{"formula": "the aqueous cleavage of the B-O bond of B(OH)2-OH by H2O2 (keeping its O-O bond)", "case": "3 further explicit waters, etchant at 1 mol/L, associative path", "xc": "r²SCAN-D4/SMD//B3LYP-D4", "remark": "this method missed its lab check", "Gibbs energy change ΔG for forming the prereaction complex from the separated reactants at 25 °C [kJ mol⁻¹]": 18.8, "G_rel of the 1st intermediate (adduct, T = 25 °C, referenced to separated reactants) [kJ mol⁻¹]": 46.4, "relative Gibbs energy of the adduct INT2 (25 °C, separated reactants as zero) [kJ mol⁻¹]": 41.5, "ΔG(TS3, B–O cleavage) vs. separated reactants at 25 °C [kJ mol⁻¹]": 47.6, "G(product complex) − G(separated reactants) at 25 °C [kJ mol⁻¹]": 20.7}
{"formula": "InGaZnO4 in a low-density amorphous state at 4.75 g/cm³", "case": "In atom (neighbours O at 2.06, 2.10, 2.11, 2.15 and 2.41 Å; nearest metal In at 3.09 Å; 2.15 Å from the defect) at an O vacancy (charge +1; the missing O was bonded to 3 In; nearest metals In at 2.1 Å, In at 2.3 Å, In at 2.5 Å, Ga at 3.2 Å and Zn at 3.6 Å)", "xc": "r2SCAN", "remark": "not checked against measurements; a learned potential made the glass; it may ionize in a larger cell; this method's Ga and In couplings were 30 to 70% too small in two measured radicals; the isotropic part lacks core polarization; this form is never the stable one in HSE06", "Fermi contact term for ¹¹⁵In [MHz]": 726, "¹¹⁵In hyperfine interaction along the principal axis of weakest coupling [MHz]": 714, "middle eigenvalue of the In-115 hyperfine matrix (ordered by magnitude) [MHz]": 716, "largest-magnitude principal value of the ¹¹⁵In hyperfine tensor [MHz]": 748}
{"formula": "surface-bound SiF3CH3 on silicon-terminated CoSi2(111)", "xc": "detailed balance with unit sticking on r²SCAN+rVV10//rev-vdW-DF2", "remark": "the same calculation in rev-vdW-DF2 missed its lab check on binding energies", "log10 of the thermal desorption rate constant k_des in s⁻¹ at 200 °C": 12.7, "log10 of the thermal desorption rate constant k_des in s⁻¹ at 300 °C": 13.1, "log10 of the thermal desorption rate constant k_des in s⁻¹ at 400 °C": 13.3}
{"formula": "a-Si3N4 with 4.3 NH2/nm² and 4.3 NH/nm²", "case": "reaction ZrCl4 → ZrCl3* + Cl*, lateral cell area 1.16 nm², under 10 Pa of gas", "xc": "transition-state theory on ωB97M-V//r²SCAN+rVV10", "remark": "r2SCAN+rVV10 missed its lab check on sticking probabilities; its edge-sharing tetrahedra may be unusually reactive; one patch of a glass that a learned potential made; other bonds change too; the product can fall back, so it assumes a further step that takes 1 s; the slab has a lower form; with estimated vibrations", "base-10 logarithm of the per-site net rate in s⁻¹ at 150 °C, assuming no competing reactions": -4.0, "base-10 logarithm of the per-site net rate in s⁻¹ at 250 °C, assuming no competing reactions": -2.0, "base-10 logarithm of the per-site net rate in s⁻¹ at 350 °C, assuming no competing reactions": -1.7, "base-10 logarithm of the per-site net rate in s⁻¹ at 450 °C, assuming no competing reactions": -1.6}
{"formula": "SiO2 on Si0.75Ge0.25(001) coherently strained to Si", "case": "Si dangling bond (backed by two Si and one Ge, a model of the Pb1 centre) near the interface, in the Si0.75Ge0.25, 1.0 Å away from interface 1", "xc": "HSE06", "remark": "one site in one model; shallow levels aren't counted", "stable defect charge at E_F − E_V = 0, with E_V that of Si0.75Ge0.25 [e]": 0.00, "q (E_F at Si0.75Ge0.25 CBM) [e]": -1}
{"formula": "Si(001)-(2×1) surface terminated with hydrogen except at the reaction site", "case": "band of the antisymmetric Ge-H stretch of GeH3 bonded to Si (mixed with the antisymmetric Ge-H stretch of GeH3 bonded to Ge; 2 modes per cell) at the reacting site after the step Ge2H6(g) → GeH3* + GeH3* (at neighbouring atoms of two dimers in one row (bare Si and bare Ge)), cell area 2.4 nm²", "xc": "rev-vdW-DF2", "remark": "the product may have lower forms", "avg. bond length (stretching bonds) [Å]": 1.542}
{"formula": "[TiCl(H2O)5]3+ + Cl- = [TiCl2(H2O)4]2+ + H2O (aqueous)", "xc": "ωB97M-V/SMD//B3LYP-D4 with 12 explicit outer waters plus a DLPNO-CCSD(T) correction found without them", "remark": "the same calculation in ωB97M-V/SMD missed its lab check; the method's mean absolute error on like measurements is 2.3 log units", "log10 of the stability constant at 25 °C": -2.2}
{"formula": "amorphous indium gallium zinc oxide with an atomic ratio of In:Ga:Zn = 4:2:3", "case": "In atom (bonded to 5 O; 2.88 Å from the defect) at an O vacancy holding one H (charge -1; as H on metal; the missing O was bonded to 1 In, 1 Ga and 1 Zn; nearest metals Ga at 1.4 Å, In at 1.8 Å, Zn at 2.2 Å, In at 3.2 Å and Zn at 3.3 Å)", "xc": "HSE06 on r²SCAN geometries", "remark": "such values missed their lab check, which had only other elements; a learned potential made the glass; it may ionize in a larger cell; metals trap two of the electrons, and in HSE06 such forms are almost never as stable as charge +1", "¹¹⁵In quadrupole coupling C_Q (eQV_zz/h) [MHz]": -121}
{"formula": "an O vacancy near the interface of amorphous Al2O3 on amorphous In3GaZn2O8", "case": "0.6 Å into the amorphous In3GaZn2O8 from interface 2, total charge 0, reaction: the O vacancy + H2 → 2 H on its cations", "xc": "r²SCAN+rVV10", "remark": "one path at one site in one model; the products have a lower arrangement; not checked against measurements", "E_FS − E(site⁰) − E(H2, gas) [eV]": -0.04}
{"formula": "amorphous SiO2 with 4.1 OH per nm²", "case": "band of the Si-O stretch of OH bonded to Si (mixed with the motion of the slab's own bonds; the higher in wavenumber of 2 such; 2 modes per cell) at the reacting site after the step O-H* + SiMe3(NMe2) → O-SiMe2(NMe2)* + CH4, 1.5 nm² cell", "xc": "r²SCAN+rVV10", "remark": "such values missed their lab check in r2SCAN+rVV10; one small patch, and a learned potential made the glass; noisy force constants; the product may have lower forms", "ν̃_harm of the band's lowest-wavenumber component [cm^-1]": 983, "harmonic wavenumber of the highest mode in the band [cm^-1]": 1009, "harmonic wavenumber for polarization perpendicular to the surface [cm^-1]": 1005, "ω_harm (E ∥ surface) [cm^-1]": 983}
{"formula": "fcc Cu(111) / one sheet of graphene / fcc Cu(111) junction", "case": "listed from the bottom up, strained by up to 1.3%, close-packed rows parallel, the two leads aligned, taking the sheet's zigzag rows", "xc": "PBEsol + Landauer transport", "remark": "the same calculation in r2SCAN missed its lab check on sharp joins of pure metals; an idealized interface", "specific resistance (resistance × area) [fΩ m²]": 17.9, "mean electron reflectivity [%]": 95.3, "Landauer conductance divided by cross-sectional area [×10¹⁵ S/m²]": 0.05317}
{"formula": "gas-phase dissociative ionization e⁻ + NEt2 → NEt⁺ (rearranged) + C2H5 + 2 e⁻", "case": "parent molecule: diethylaminyl radical", "xc": "ωB97M-V//ωB97X-D3(BJ)", "remark": "not checked against measurements", "thermochemical onset at 0 K [eV]": 10.02}
{"formula": "rhodium metal (Rh)", "sg": "Fm-3m", "case": "Ag substituting for Rh at the (111) coherent twin boundary", "xc": "RPBE on r²SCAN geometries", "remark": "not checked against measurements", "E_seg at the site nearest the fault plane, negative for binding [eV]": -0.056}
{"formula": "gas-phase dissociative attachment (e + MoCl5(NCO) → NCO + MoCl5⁻)", "xc": "B2GP-PLYP-D3(BJ)//ωB97X-D3(BJ)", "remark": "not checked against measurements", "thermochemical onset at 0 K [eV]": -1.87}
{"formula": "Si0.5Ge0.5(100)-(2×1), with one Cl on each dimer atom", "case": "etch step (*Ge)(*Si)SiCl2 + HCl(g) → (*Ge)SiCl3 + *SiH (HCl breaking the Si-Si back bond; once the site has reacted with 1 Cl2), 1.22 nm² cell", "xc": "transition-state theory on rev-vdW-DF2//r²SCAN+rVV10", "remark": "r2SCAN+rVV10 missed its lab check on barriers; includes the strain of a crowded layer; one random arrangement of the alloy", "log10 of the rate of passing over the activation barrier in s⁻¹ per available site, gas reactant at 1 Torr, 25 °C": -21.9, "log10 of the rate of passing over the activation barrier in s⁻¹ per available site, gas reactant at 1 Torr, 250 °C": -11.5, "log10 of the rate of passing over the activation barrier in s⁻¹ per available site, gas reactant at 1 Torr, 600 °C": -5.8, "log10 k (k in s⁻¹) at 25 °C, starting from the adsorbed state": -15.1}
{"formula": "acid hydrolysis of the Si–N bond in the silicon nitride cluster model Si(NHSiH3)F2-NHSiH3 by H3O⁺ in aqueous solution", "case": "3 additional explicit H₂O, etchant at 1 mol L⁻¹, associative reaction path", "xc": "ωB97M-V/SMD//B3LYP-D4", "remark": "this method missed its lab check; ωB97M-V's Si-N barriers are far below those from measured etch rates", "activation free energy at 25 °C (largest rise from the reactants or any earlier minimum) [kJ mol⁻¹]": 59.0, "lg(k/s⁻¹) per bond from Eyring theory at 25 °C and c(etchant) = 1 mol/L": 2.5, "log10 of the bimolecular Eyring rate constant per bond (L mol⁻¹ s⁻¹, 25 °C, dilute limit)": 2.5}